DFT results

delta-caesium tin iodide; GGA-PBEsol; theoretical bandgap energy 1.9 eV
Ga3YN4 (space group Pm), same cell size and shape as InGa3N4; GGA-PBE; theoretical bandgap energy 1.4 eV
GaB5N3P3 (space group P3m1), under 4.5 GPa pressure; r²SCAN; theoretical bandgap energy 0.0 eV
rubidium germanium tribromide (RbGeBr3) (space group Pm-3m), same cell size and shape as RbSnBr3; TPSS; theoretical bandgap energy 1.4 eV [measured: unstrained RbGeBr3 (perovskite): band gap 2.74 eV]
Ba4PdO6 (space group R-3c), +0.8% biaxial strain in the (10-10) plane; HSE06@PBE; theoretical bandgap energy 2.9 eV
ditantalum pentoxide (Ta2O5) (space group Pmmn), uniaxial [010] strain of -1.5%; HSE06@PBE; theoretical bandgap energy 4.1 eV [measured: Ta2O5 (phase not stated): band gap 4.0 eV (n-type)]
LaKNBr (space group R3m), (11-20) in-plane biaxial strain of +0.8%; r2SCAN+D4; theoretical bandgap energy 2.5 eV
GeSSe, sheet; GGA-PBE (remark: doubtful: the gap is so narrow that the bands may be crossed or inverted); theoretical bandgap energy 0.1 eV